First-principles data

Within optB88-vdW, Sr3C [Cmme] (at 1 GPa) is found to have a density of states within about 0.2 eV of the Fermi energy of 1.010 states/eV per atom.
Within vdW-DF3-opt1, CaCdCu4O6 [Pmm2] (-0.5% isotropic strain within the (001) plane) is found to have a density of states within about 0.4 eV of the Fermi energy of 0.286 states/eV per atom.
Within PBEsol, BaAg2HfTeS2Se [P1] is found to have an enthalpy of formation of -1.0 eV atom⁻¹.
Within r²SCAN+D3(BJ), Sb2SSe2 [P-3m1] (remark: doubtful: the gap is so narrow that the bands may be inverted) is found to have a hole eff. mass (directional harmonic avg.) of 0.208 m₀.
FeAg2Cu3Sn6 [P3m1] was studied in r2SCAN, where its net magnetic moment μ equals 0.2 μB/atom.
OsGe [P213] was studied in r2SCAN, where its calculated E_g^dir equals 0.469 eV.
Mg2Mo4NiRh5 [I4/mmm] (+2% biaxial strain in the (001) plane) was studied in r2SCAN (remark: doubtful), where its strain energy per atom equals 11.32 meV atom⁻¹.
Within M06-2X, CS14 [R-3m] is found to have a calculated VBM–CBM gap of 6.0 eV.